Computed values

Crystal, System, Theory, Remark, Harmonic wavenumber [cm-1]
amorphous SiO2 surface carrying 4.1 × 10¹⁴ OH/cm², "band of the wag of CH2 bonded to two C (one mode per cell) at the reacting site before the step O-H* + O-Si(nPr)Cl2* → (O)2Si(nPr)Cl* + HCl (earlier: Si(nPr)Cl3 binds at O-H and loses Cl as HCl), supercell cross-section 1.5 nm²", rev-vdW-DF2, "such values missed their lab check in r2SCAN+rVV10; one small patch, and a learned potential made the glass", 1319